r2SCAN+U run on NiPd3O4 in Pnnm finished: net magnetic moment μ = 0.00 μ_B/atom
DFT-PBEsol run on InGa3Al2 in P4/mmm finished: V/N = 18.4 A^3/atom
DFT-r2SCAN run on Hf2NH in P3m1 finished: net magnetic moment μ = 0.00 μ_B/atom
DFT-r2SCAN run on Co6MnAs4 in #187 finished: rigidity modulus = 66 GPa, Young's modulus E = 175 GPa